First-principles data

TASK run on monoclinic Ca5S4Se (010) in C2/m, #12, 8.0 Å film finished: ionisation energy = 4.6 eV